With hybrid DFT (HSE06), we obtain for Mg on Si's site next to a vacancy of N in beta-Si3N4 [P63/m] (on the N site with 3 Si neighbours at a mean 1.73 Å, net spin 0 μB at charge -1 and 1 μB at charge -2) (remark: such barriers missed their lab check, and real ones can be far lower) a classical activation energy for electron capture at charge -1, from the CC diagram of 0.05 eV and a ΔE$_{b}$ for e⁻ capture (Marcus), initial charge state -1 of 0.05 eV. With HISS, we obtain for N on O's site in monoclinic HfO2 [P21/c] (on the O site with 3 Hf neighbours at a mean 2.08 Å, net spin 0 μB at charge +3 and 1 μB at charge +2, in a metastable form at charge +2) (remark: one charge is never the lowest (negative U); a lower electronic state was found; the carrier changes its orbital on the way; one vibration describes it poorly; the host also self-traps holes; such barriers missed their lab check, and real ones can be far lower) a hole capture barrier E$_{b}$ (classical, CCD, initial charge state q = +2) of 0.07 eV and a Marcus hole-capture barrier, q = +2 of 0.16 eV. Calculations on S on Si's site in diamond cubic Si [Fd-3m] (net spin 0 μB at charge +2 and 1 μB at charge +1) with DD-r²SCAN (remark: such barriers missed their lab check, and real ones can be far lower) yield a hole capture barrier E$_{b}$ (classical, CCD, initial charge state q = +1) of 1.76 eV and a Marcus hole-capture barrier, q = +1 of 1.56 eV. Calculations on a complex of a vacancy on the oxygen sublattice and a tin substitutional on indium (VO–SnIn) in IGZO [No. 10] (cation-ordered cell, In site with 6 O neighbours (mean In–O 2.19 Å), O site with 1 Ga + 3 In neighbours (mean 2.15 Å), total moment 0 μB at q = +3 and 1 μB at q = +2, metastable configuration at q = +2) with DD-r²SCAN (remark: one charge is never the lowest (negative U); the pair isn't bound at some charges; one vibration describes it poorly; such barriers missed their lab check, and real ones can be far lower) yield a hole capture barrier E$_{b}$ (classical, CCD, initial charge state q = +2) of 1.33 eV. Calculations on a tungsten interstitial (W$_{i}$) in gallium nitride (total magnetization (μB): 1 for q = +3, 2 for q = +2, metastable minimum for q = +2) with DD-r²SCAN (remark: from an extrapolated curve; such barriers missed their lab check, and real ones can be far lower) yield a classical activation energy for electron capture at charge +3, from the CC diagram of 0.43 eV and a hole capture barrier E$_{b}$ (classical, CCD, initial charge state q = +2) of 0.88 eV. Calculations on a tungsten interstitial (W$_{i}$) in 4H-silicon carbide (N↑ − N↓ equivalent to 0 μB at q = +4 and 1 μB at q = +3) with DD-r²SCAN (remark: an unsure charge correction; such barriers missed their lab check, and real ones can be far lower) yield a hole capture barrier E$_{b}$ (classical, CCD, initial charge state q = +3) of 0.05 eV and a Marcus hole-capture barrier, q = +3 of 0.06 eV. Calculations on interstitial N in beta-Ga2O3 [C2/m] (net spin 0 μB at charge +3 and 1 μB at charge +2, in a metastable form at charge +3) with hybrid DFT (HSE06) (remark: the same atoms are lower as another defect; from an extrapolated curve; such barriers missed their lab check, and real ones can be far lower) yield a classical activation energy for electron capture at charge +3, from the CC diagram of 0.26 eV. With DFT (r2SCAN), we obtain for a tellurium substitutional on oxygen (TeO) in alpha-quartz silica (N↑ − N↓ equivalent to 1 μB at q = +3 and 2 μB at q = +2) (remark: it has rearranged away from the named sites; a lower electronic state was found; an unsure charge correction; one charge would lose its carrier to a band; such barriers missed their lab check, and real ones can be far lower) a hole capture barrier E$_{b}$ (classical, CCD, initial charge state q = +2) of 0.68 eV.